Calculated properties

Compound & Space group & Theory & Result \\
\hline
In$_2$CTe & I$\bar{4}$2d, no. 122 & HSE & calculated band gap 1.06 eV \\
AlGeO$_2$ & R$\bar{3}$m, no. 166 & r²SCAN & net magnetic moment 0.00 μB per atom \\
PrScO3 & Pnma & r²SCAN & lattice thermal conductivity in its best direction at 300 K by the Boltzmann equation in r2SCAN 5.90 W/(m K); rise in the lattice thermal conductivity in r2SCAN at 300 K with one isotope of each element 0.1 % \\
MgCd$_2$S$_3$ & Cmc2$_1$, no. 36 & derived from AMSET without the carriers' screening of phonons (r²SCAN's bands fitted to HSE06's, with spin-orbit coupling), and from the phonons' Boltzmann equation (r²SCAN+rVV10) & peak figure of merit with electrons at 600 K for the lattice scaled from 300 K 0.064 \\